Computed values

When Ge5Te6 (R-3m) is calculated with MS-B86bl, the density of states N(E) averaged over approximately E_F ± 0.4 eV is 0.496 states/eV per atom.

We ran DFT (PBEsol) on 9R-BaRuO3 (R-3m) (-2% biaxial strain in the (0001) plane) and found that its density of states N(E) averaged over approximately E_F ± 0.4 eV is 0.573 states/eV per atom, its E_strained − E_unstrained is 8.646 meV/atom and its mean biaxial stress (tension positive) is -5.021 GPa.

When Si2SbTe2Se (Pm) (on the lattice of Ge2SbTe2Se) is calculated with HSE06 hybrid DFT, the density of states N(E) averaged over approximately E_F ± 0.4 eV is 0.185 states/eV per atom.

When Ge3Si2C (P3m1) (+2% biaxial strain in the (10-10) plane, other dimensions held) is calculated with r2SCAN meta-GGA, the density of states N(E) averaged over approximately E_F ± 0.4 eV is 0.113 states/eV per atom, the E_strained − E_unstrained is 10.50 meV/atom and the mean biaxial stress (tension positive) is 4.516 GPa.

When Pt3Pd2In (Fddd) (-2% biaxial strain in the (001) plane) is calculated with DFT (PBEsol), the density of states N(E) averaged over approximately E_F ± 0.4 eV is 0.839 states/eV per atom and the mean biaxial stress (tension positive) is -5.726 GPa.

When Sc7Ni2Te2 (Imm2) (+3% uniaxial strain along [100]) is calculated with DFT (PBEsol), the density of states N(E) averaged over approximately E_F ± 0.4 eV is 0.984 states/eV per atom, the E_strained − E_unstrained is 5.178 meV/atom and the uniaxial stress (tension positive) is 2.567 GPa.

We ran DFT-LDA on Hf3Zr2VN6 (P3m1) (+2% biaxial strain in the (0001) plane) and found that its density of states N(E) averaged over approximately E_F ± 0.4 eV is 0.446 states/eV per atom.

When ZrNi2Ge3 (I4/mmm) is calculated with optB88-vdW, the density of states N(E) averaged over approximately E_F ± 0.4 eV is 0.419 states/eV per atom.

When W2Pt2AlCu (P21/m) is calculated with mBEEF, the density of states N(E) averaged over approximately E_F ± 0.4 eV is 0.522 states/eV per atom.

When Y3Ag2Al7 (R-3m) is calculated with vdW-DF2, the density of states N(E) averaged over approximately E_F ± 0.4 eV is 0.385 states/eV per atom.

When HfZrAg (Immm) is calculated with SG4, the density of states N(E) averaged over approximately E_F ± 0.4 eV is 0.644 states/eV per atom.

When Cr4SbP7 (P1) (at 10 GPa) is calculated with DFT (PBEsol), the density of states N(E) averaged over approximately E_F ± 0.4 eV is 0.387 states/eV per atom.

We ran DFT (PBEsol) on Fe12Mn3Ni (Pm-3m) and found that its density of states N(E) averaged over approximately E_F ± 0.4 eV is 1.229 states/eV per atom, its spin polarization near the Fermi level is 23.19 %, its Hill shear modulus is 96.09 GPa, its E_VRH is 252.0 GPa, its elastic tensor component C11 is 285.5 GPa and its elastic tensor component C12 is 190.5 GPa.

When W5Te8 (C2/m) is calculated with r2SCAN meta-GGA, the density of states N(E) averaged over approximately E_F ± 0.4 eV is 0.519 states/eV per atom.

We ran DFT-LDA on Hf2V6SiGe3 (C2) (on the lattice of Hf2Ta6SiGe3) and found that its density of states N(E) averaged over approximately E_F ± 0.4 eV is 1.072 states/eV per atom.

We ran r2SCAN meta-GGA on TiMoGe (Pnma) (+2% uniaxial strain along [010], other dimensions held) and found that its density of states N(E) averaged over approximately E_F ± 0.4 eV is 0.501 states/eV per atom, its E_strained − E_unstrained is 4.503 meV/atom and its uniaxial stress (tension positive) is 4.660 GPa.